DFT results

With r2SCAN on r2SCAN+rVV10 geometries, we obtain for the adsorbed product of the step N2H4 → NHNH2* + H* (N2H4 dissociates at a bond to H) on pristine palladium (111) substrate (surface coverage 0.95 nm⁻²) (remark: the product may have lower forms) a work function with the adsorbate present of 4.56 eV.
Calculations on intact adsorbed WCl5 on bare Ir(111) (coverage 0.98 per nm²) with r2SCAN on r2SCAN+rVV10 geometries yield a work function with the adsorbate present of 5.82 eV.
Calculations on reacted Hf(MeCp)2Me(OMe) (rearranged) on bare Mo(110) (coverage 0.65 per nm²) with r2SCAN on r2SCAN+rVV10 geometries (remark: other products may be lower) yield a work function with the adsorbate present of 3.52 eV.
Calculations on intact adsorbed Pt(MeCp)Me3 on pristine tungsten (110) substrate (surface coverage 0.88 nm⁻²) with r2SCAN on r2SCAN+rVV10 geometries (remark: partly dissociated, with a bond stretched by over 18%; at best metastable, as a reacted form is lower) yield a work function with the adsorbate present of 4.14 eV.
With r2SCAN on r2SCAN+rVV10 geometries, we obtain for intact adsorbed trimethyl(pyrrolidino)silane on 1 ML H(fcc)/Ru(0001) (surface coverage 0.99 nm⁻²) a work function with the adsorbate present of 4.49 eV.
Calculations on reacted SiH2I2 (split into SiH2 (on Cu) and 2 × I (on Cu)) on bare Cu(100) (coverage 0.99 per nm²) with r2SCAN on r2SCAN+rVV10 geometries (remark: other products may be lower) yield a work function with the adsorbate present of 4.52 eV.
Calculations on intact adsorbed MoCl5 on CoSi2(111) (bare, Si-Co-Si termination) (surface coverage 0.91 nm⁻²) with r2SCAN on r2SCAN+rVV10 geometries (remark: at best metastable, as a reacted form is lower) yield a work function with the adsorbate present of 5.67 eV.
Calculations on the adsorbed product of the step SiH2Cl2 → SiH2Cl* + Cl* on pristine tantalum (110) substrate (surface coverage 0.81 nm⁻²) with r2SCAN on r2SCAN+rVV10 geometries (remark: the product may have lower forms) yield a work function with the adsorbate present of 4.87 eV.